First-principles data

C54 TiGe2, +1.5% uniaxial strain along [010] | DFT (PBE) | density of states within about 0.2 eV of the Fermi level: 0.361 states/eV per atom
Co2NiSn6 (P-3m1, No. 164) | PET-OMat-S (machine-learned potential) | shear modulus (Hill average): 33.06 GPa | Young's modulus (Hill average): 88.14 GPa | elastic constant C11: 129.3 GPa | elastic constant C12: 64.81 GPa | elastic constant C13: 70.16 GPa | elastic constant C33: 123.2 GPa